Simulation summary

Q: What does DFT (PBEsol) give for a chromium atom occupying a bismuth lattice site (6-fold site) in triclinic BiO2 (bismuth dioxide) (P-1) (on 1 of 12 sublattice sites)?
A: The net spin moment of the cell is 1 μB and the largest spin moment on one atom is 0.686 μB.

Task: estimate the DFT (r2SCAN) result for tetragonal InBi (indium bismuthide) (I4/m).
Answer: lattice constant a 12.16 Å, lattice constant c 3.282 Å, density 8.862 g/cm³, mean distance to the nearest neighbour 3.176 Å and shortest distance between two atoms 3.176 Å

Q: What does r²SCAN+rVV10 give for LaNi4Cu (P-6m2)?
A: The density of states within about 0.4 eV of the Fermi level is 0.770 states/eV per atom, the spin polarisation near the Fermi level is -43.17 % and the largest spin moment on one atom is 0.337 μB.

Task: estimate the hybrid DFT (HSE06) result for the (100) surface of orthorhombic CaMg5Ga2 (Immm) (10.1 Å thick film).
Answer: theoretical band gap 0.00 eV

Task: estimate the DFT (PBEsol) result for the (110) surface of orthorhombic CaLa3Pt2 (Pmc2_1) (13.0 Å thick film).
Answer: work function 2.68 eV

Task: estimate the r²SCAN+D3(BJ)-ATM result for a neutral titanium antisite on the potassium site (site 1 of 2) in tetragonal K2TiWN4 (I-4) (40-atom supercell, referenced to the pure elements) (remark: doubtful: it includes the strain energy of another functional's geometry).
Answer: defect formation energy 3.41 eV

Task: estimate the BLYP result for a neutral Ca-on-Au antisite in CaAuBi (R-3m) (24-atom cell).
Answer: density of states within about 0.4 eV of the Fermi level 0.267 states/eV per atom

Task: estimate the MACE-MPA-0+D3(BJ) (machine-learned potential) result for the (010) surface of monoclinic Mg2Cd3S2Se3 (Cm) (8.4 Å thick film).
Answer: surface energy 0.54 J/m²

Task: estimate the r²SCAN+D3(BJ)-ATM+SOC result for a neutral germanium antisite on the aluminum site in trigonal La3AgAl3Ge2 (P31m) (27-atom simulation cell).
Answer: density of states within about 0.4 eV of the Fermi level 0.401 states/eV per atom

Task: estimate the DFT (PBEsol) result for a neutral vacant phosphorus site (next to 4 In) in trigonal In3GaP3As (P3m1) (32-atom simulation cell).
Answer: theoretical gap between filled and empty levels 0.000 eV

Task: estimate the hybrid DFT (HSE06) result for the (10-10) surface of rhombohedral BaHfS3 (barium hafnium sulfide) (R-3c) (8.1 Å thick film).
Answer: ionization potential 6.67 eV

Q: What does DFT (r2SCAN) give for a gold atom occupying an indium lattice site in orthorhombic Mg5Zn2In (Fmmm) (on 1 of 4 sublattice sites)?
A: The lattice constant c is 12.98 Å, the mean distance from the doped site to its 10 nearest neighbours is 2.914 Å and the change in volume per atom is -1.712 %.

Q: What does DFT (r2SCAN) give for monoclinic Ba5SrS6 (C2/m) (remark: doubtful)?
A: The mean electron mass is 0.45 electron masses.

Task: estimate the hybrid DFT (HSE06) result for the (100) surface of tetragonal AcZn2VN4 (I-42m) (13.4 Å thick film).
Answer: electron affinity 3.97 eV

Task: estimate the r²SCAN+rVV10 result for the (100) surface of tetragonal HfNiSi2 (P4/nmm) (14.6 Å thick film).
Answer: density of states within about 0.2 eV of the Fermi level 0.526 states/eV per atom

Q: What does DFT (r2SCAN) give for the (100) surface of epsilon1-copper germanide (6.2 Å thick film)?
A: The theoretical band gap is 0.00 eV.